DFT results

Compound; Symmetry; System; Method; DOS near EF (about ±0.4 eV) [states/eV per atom]
hexagonal Ti5P3; P63/mcm, #193; neutral phosphorus-site vacancy (V_{P}), supercell of 32 atoms; HSEsol; 0.574
A15 Nb3Al; Pm-3n; Ti substituting for Nb, 1 in 24; GGA-PBEsol; 1.254
monoclinic Mo3Cu4Al4; Cm, #8; -; optB88-vdW; 0.527
triclinic Pt5Cu4; P1, #1; substitutional gold on the copper site (Au_{Cu}) (site 1 of 4), 1 in every 16 substituted; BEEF-vdW; 0.809